Calculated properties

alpha-SeSn in Pnma (uniaxial [100] strain of -0.8%) was studied in GW (G₀W₀@r2SCAN), where its theoretical energy gap equals 1.1 eV. When unstrained SeSn (B29, Pnma) is measured, the band gap is 0.88 eV.
Within DD-RSH-CAM, Cl4Na2Pb in Cmmm is found to have a theoretical energy gap of 6.1 eV.
AsBa3H3Mg3P2 in R3 was studied in PBE0, where its theoretical energy gap equals 3.3 eV.
Within HSE06 hybrid DFT, F2Mn2OSr2Te2 in I4/mmm (uniaxial [110] strain of -1.5%) is found to have a theoretical energy gap of 2.3 eV.